Simulation summary

ZrSc3Fe2Pd2 (I4mm) by vdW-DF-cx (remark: doubtful: it includes the strain energy of another functional's geometry) → mixing energy relative to Zr2FePd and Sc2FePd in the P4/mmm structure -18.52 meV atom⁻¹